Simulation summary

| compound | symmetry | theory | V/N [Å^3/atom] |
|---|---|---|---|
| SnSi₅ | P3m1 | GFN1-xTB (tight binding) | 23.4 |
| PbIBr | P4/nmm | GGA-PBE | 38.1 |